DFT results

| Formula | Space group | Functional | Result | lab value |
|---|---|---|---|---|
| Ba5AuGa5 | P-6m2 | r2SCAN meta-GGA | D_calc 6.10 g/cm^3; energy relative to the most stable decomposition products 63 meV per atom; cohesive energy 3.03 eV/atom; density of states at the Fermi level 0.66 per eV per atom | - |
| Cr3NiB6 | Amm2 | r2SCAN meta-GGA | D_calc 5.82 g/cm^3; energy relative to the most stable decomposition products 23 meV per atom; cohesive energy 5.55 eV/atom; density of states at the Fermi level 0.38 per eV per atom | - |
| LuSc2Co | C2/m | GGA-PBEsol | D_calc 6.57 g/cm^3; density of states at the Fermi level 1.14 per eV per atom | - |
| Sb6O13 | Cm | r2SCAN meta-GGA | D_calc 5.56 g/cm^3; energy relative to the most stable decomposition products 31 meV per atom; cohesive energy 4.18 eV/atom | - |
| cubic perovskite RbHgF3 | Pm-3m | r2SCAN+rVV10 | D_calc 6.19 g/cm^3; energy relative to the most stable decomposition products 14 meV per atom; cohesive energy 3.04 eV/atom | - |
| Cu4IBr2Cl | P-42m | r2SCAN+rVV10 | D_calc 5.34 g/cm^3; cohesive energy 3.11 eV/atom | - |
| Na4LiF5 | Imm2 | r2SCAN meta-GGA | D_calc 2.82 g/cm^3; energy relative to the most stable decomposition products 29 meV per atom; cohesive energy 3.99 eV/atom | - |
| LaMnO3 | Imma | r2SCAN+U | D_calc 6.64 g/cm^3; energy relative to the most stable decomposition products -33 meV per atom; density of states at the Fermi level 0.04 per eV per atom | LaMnO3 (Pnma): density 6.84 g/cm³ |
| TiFe2Ir | F-43m | r2SCAN meta-GGA | D_calc 10.91 g/cm^3; energy relative to the most stable decomposition products 51 meV per atom; cohesive energy 5.71 eV/atom; density of states at the Fermi level 0.34 per eV per atom | - |
| Ti2InN | P6_3/mmc | GGA-PBE | D_calc 6.41 g/cm^3; energy relative to the most stable decomposition products -68 meV per atom; cohesive energy 5.61 eV/atom; density of states at the Fermi level 0.63 per eV per atom | density 6.54 g/cm³ (theoretical density from lattice parameters) |
| hexagonal Laves phase VBe2 | - | r2SCAN meta-GGA | D_calc 3.94 g/cm^3; energy relative to the most stable decomposition products -56 meV per atom; cohesive energy 4.34 eV/atom; density of states at the Fermi level 0.53 per eV per atom | density 3.8 g/cm³ (specific gravity) |
| Zr(OH)2S | P4mm | r2SCAN+rVV10 | D_calc 3.76 g/cm^3; energy relative to the most stable decomposition products 241 meV per atom; cohesive energy 4.99 eV/atom | - |
| CoMnGaO4 | Imma | r2SCAN+U+rVV10 | D_calc 5.57 g/cm^3; energy relative to the most stable decomposition products 21 meV per atom | - |
| KHf3Te6 | P-31m | r2SCAN+rVV10 | D_calc 6.20 g/cm^3; energy relative to the most stable decomposition products -8 meV per atom; cohesive energy 4.64 eV/atom; density of states at the Fermi level 0.35 per eV per atom | - |
| CaSi(BO3)2 | R-3 | r2SCAN meta-GGA | D_calc 3.27 g/cm^3; energy relative to the most stable decomposition products 68 meV per atom; cohesive energy 6.52 eV/atom | - |
| NaYbAu2 | Cmcm | GGA-PBE | D_calc 10.48 g/cm^3; energy relative to the most stable decomposition products 38 meV per atom; cohesive energy 2.78 eV/atom; density of states at the Fermi level 0.67 per eV per atom | - |
| Rb2NiPdF6 | I4/mmm | r2SCAN+U | D_calc 4.85 g/cm^3 | - |
| MgBe2H6 | I-42d | r2SCAN meta-GGA | D_calc 0.86 g/cm^3; energy relative to the most stable decomposition products 47 meV per atom; cohesive energy 2.69 eV/atom | - |
| VB4 | Pnnm | r2SCAN meta-GGA | D_calc 4.00 g/cm^3; energy relative to the most stable decomposition products 144 meV per atom; cohesive energy 6.21 eV/atom; density of states at the Fermi level 0.31 per eV per atom | - |
| HfONH | Pnma | r2SCAN+D4 | D_calc 9.47 g/cm^3; energy relative to the most stable decomposition products 58 meV per atom | - |
| LaLu3S6 | P21/m | r2SCAN meta-GGA | D_calc 6.20 g/cm^3; energy relative to the most stable decomposition products -2 meV per atom; cohesive energy 5.85 eV/atom | - |
| CaLa2CoO6 | R-3 | r2SCAN+U | D_calc 6.13 g/cm^3; energy relative to the most stable decomposition products 43 meV per atom | - |
| BaPbF6 | R-3m | r2SCAN meta-GGA | D_calc 6.00 g/cm^3; energy relative to the most stable decomposition products 12 meV per atom; cohesive energy 4.22 eV/atom | - |
| VOBr | Pmmn | r2SCAN+U+rVV10 | D_calc 4.51 g/cm^3; energy relative to the most stable decomposition products -6 meV per atom | density 4.53 g/cm³ (X-ray density) |